Simulation summary

Ca2Mg3CdN4 in P3m1 by r²SCAN+rVV10 → calculated VBM–CBM gap 1.21 eV
Mg2RhH5 in I4mm by hybrid DFT (HSE06) → calculated VBM–CBM gap 0.82 eV
ScZr3N5 in Cm by DFT (r2SCAN) → calculated VBM–CBM gap 1.76 eV
La5Cu3O11 in P4/mmm by DFT-PBE → calculated VBM–CBM gap 0.00 eV
Cs2PtI5 in P4/mmm by hybrid DFT (HSE06) → calculated VBM–CBM gap 0.94 eV
Cs4PbSBr4 in Pmm2 by hybrid DFT (HSE06) → calculated VBM–CBM gap 2.06 eV
Mg2SiS4 in I-42m by DD-RSH-CAM → calculated VBM–CBM gap 5.81 eV
TmRu2Sb in Fm-3m by DFT (r2SCAN) (remark: 4f levels left out) → calculated VBM–CBM gap 0.00 eV
FeRh2As in I4/mmm by DFT (r2SCAN) → calculated VBM–CBM gap 0.00 eV
Li2CaBeF6 in Cmc2_1 by hybrid DFT (HSE06) → calculated VBM–CBM gap 9.86 eV
LiHfIrSn in F-43m by hybrid DFT (HSE06) → calculated VBM–CBM gap 2.32 eV
ICl3 in P-1 by hybrid DFT (HSE06) → calculated VBM–CBM gap 2.63 eV
W4Fe11Al5 in I4/m by DFT (r2SCAN) → calculated VBM–CBM gap 0.00 eV
NaGeB3 in R-3m by DD-RSH-CAM with spin-orbit coupling → calculated VBM–CBM gap 3.51 eV
Na3La3Mo20S46 in Pm by r²SCAN+rVV10 → calculated VBM–CBM gap 0.58 eV
NaLiGeS3 in Cc by hybrid DFT (HSE06) → calculated VBM–CBM gap 3.83 eV
H2Cl2O5 in Cmc21 by r²SCAN+D4 → calculated VBM–CBM gap 3.90 eV
Cs4MoO4(O2) in C2 by DD-r²SCANH with spin-orbit coupling → calculated VBM–CBM gap 4.26 eV
Li2TiSe2 in P-3m1 by hybrid DFT (HSE06) → calculated VBM–CBM gap 2.08 eV
AgNiCl3 in R-3c by hybrid DFT (HSE06) → calculated VBM–CBM gap 3.45 eV
BrCl in P1 by hybrid DFT (HSE06) → calculated VBM–CBM gap 2.12 eV
TlLa2Cl7 in R3 by hybrid DFT (HSE06) → calculated VBM–CBM gap 5.65 eV
La2BiO3Br3 in C2/m by hybrid DFT (HSE06) → calculated VBM–CBM gap 4.88 eV
KMg4Ge2Sb in P4/mmm by DFT (r2SCAN) → calculated VBM–CBM gap 0.00 eV